Calculated properties

When tetragonal PuAgBa$_2$O$_6$ (I4/m, No. 87) is calculated with HSE, the calculated bandgap energy is 2.21 eV.